First-principles data

LAK predicts that CrIr [P4/mmm, no. 123] has a DOS near EF (about ±0.4 eV) of 0.918 states/eV per atom.